First-principles data

HSE predicts that Zr2InN (P63/mmc) has a volume of 17.3 A^3/atom.